Task: estimate the r2SCAN result for a (0 1 0) slab of Ta₃Nb₂Fe (space group Cmmm) (slab thickness = 13.5 Å).
Answer: work function 4.65 eV

Q: What does PBEsol give for a (112̄0) slab of RuPt₂Au (space group R3̄m) (slab thickness = 4.1 Å)?
A: The work function is 5.28 eV.

Q: What does r2SCAN give for a (001) film of Au2Cu (about 11 Å thick, with Pd for the outermost Au)?
A: The work function is 5.02 eV.

Task: estimate the r2SCAN result for a (1 1 0) slab of La₅AgZn₄ (space group P4/mmm) (slab thickness = 7.9 Å) (remark: doubtful: the cells may differ in a second way, such as a distortion that only some of them made, so their differences needn't come from the stated change).
Answer: work function 3.10 eV

Task: estimate the HSE06+D3(BJ) result for a free-standing 2D crystal of Hf₂TaSe₆ (space group C2/m) (2-layer-thick film) (remark: doubtful).
Answer: work function 4.96 eV

Q: What does r2SCAN+SOC give for a (101̄0) slab of Pd₆Ge₂S (space group P6̄2m) (slab thickness = 6.0 Å)?
A: The work function is 4.78 eV.

Task: estimate the r2SCAN result for a (0 1 0) slab of β-RbCO₂ (slab thickness = 11.3 Å).
Answer: work function 3.89 eV

Q: What does r2SCAN give for the (10-10) surface of YbAuIn (space group P-62m) (13.5 Å film)?
A: The work function is 3.31 eV.

Q: What does PBEsol give for a (101̄0) slab of BaRh₂Sn (space group P6₃/mmc) (slab thickness = 3.9 Å)?
A: The work function is 2.86 eV.

Q: What does rVV10 give for a free-standing 2D crystal of Ti₂Sn₃SSe₉ (space group Cm) (1 monolayer) (remark: doubtful)?
A: The work function is 5.88 eV.

Task: estimate the optB86b-vdW result for a (0 0 1) slab of Mg₅Rh₄Ga₂ (space group P1̄) (slab thickness = 22.4 Å).
Answer: work function 4.51 eV

Q: What does r2SCAN+SOC give for the (110) surface of NbAuAl (space group I4mm) (8.4 Å film)?
A: The work function is 4.26 eV.

Task: estimate the GAM result for a thin film exposing the (110) face of CaZnIn₄ (approximately 13 Å thick, indexed in the unit cell of the ordered structure).
Answer: work function 3.49 eV

Task: estimate the HSE06 result for a (112̄0) slab of Hf₃ZrN₃ (space group R3m) (slab thickness = 8.0 Å).
Answer: work function 3.44 eV

Q: What does r2SCAN give for a (1 0 0) slab of CaPtZnAl₂ (space group I4mm) (slab thickness = 6.2 Å)?
A: The work function is 3.78 eV.

Task: estimate the r2SCAN result for a free-standing 2D crystal of Ge₂Si₃C₅ (space group Imm2) (1 monolayer) (remark: doubtful).
Answer: work function 4.67 eV

Task: estimate the HSE06 result for a (112̄0) slab of Y₅N (space group R3̄m) (slab thickness = 3.5 Å).
Answer: work function 2.83 eV

Task: estimate the PBEsol result for a (1 0 0) slab of IrIn₂ (space group I4/mcm) (slab thickness = 12.8 Å).
Answer: work function 4.10 eV

Q: What does rev-vdW-DF2 give for a thin film exposing the (101̄0) face of InBiO₂ (approximately 9 Å thick, indexed in the ordered unit cell, with Sb on the outermost Bi sites)?
A: The work function is 4.54 eV.

Task: estimate the HSE06 result for a (1 1 0) slab of C54 TiSi₂ (slab thickness = 4.1 Å).
Answer: work function 3.84 eV
When TiSi2 (Fddd) is measured, the work function is 3.95 eV.

Q: What does r2SCAN give for a Sb substitutional on Te (Sb_Te) (5-fold site) in a sheet of SnGeTe₂ (sublattice concentration 1/18) (remark: doubtful)?
A: The work function is 4.36 eV.

Q: What does HSE06 give for the (11-20) surface of Ti2InN (space group R-3m) (7.7 Å film)?
A: The work function is 3.59 eV.

Q: What does r2SCAN give for a (1 0 0) slab of Hf₄VN₄ (space group I4/m) (slab thickness = 6.9 Å)?
A: The work function is 2.42 eV.

Task: estimate the HSE12s result for a (101̄1) slab of Ir₃Cu₂ (space group R3̄m) (slab thickness = 9.2 Å).
Answer: work function 4.98 eV